DFT results

formula & space group & theory & average volume per atom [Å3/atom] \\
\hline
tetragonal LaScOs & P4/nmm & rSCAN & 23.4 \\